DFT results

[SCAN+rVV10] tetragonal Bi₂O₂Te (I4/mmm), Be substituting for Bi, 1 out of 10: computed occupied-unoccupied gap = 0.000 eV
[LDA] SnGe2Si9 (Cm), neutral F interstitial, 36-atom cell: computed occupied-unoccupied gap = 0.000 eV, computed max. energy gap near E_F = 0.212 eV